Formula  System  Functional  Remark  Energy relative to AbC AcB stacking in an applied field of 2 V/nm [meV per unit cell]
an antiparallel bilayer of HfS2 midway between AbC AcB and AbC BaC stacking  sites lettered from the bottom, anions in capitals, in an applied vertical field D/ε0, positive upward, atoms held fixed  LDA  not checked against measurements  11.30
intermediate structure of antiparallel bilayer ZrSe2 halfway between its AbC-AcB and AbC-BaC states  stacking read from the bottom up, capitals denote anions, perpendicular displacement field D/ε0, positive from bottom to top, ions clamped  rev-vdW-DF2  not checked against measurements  14.23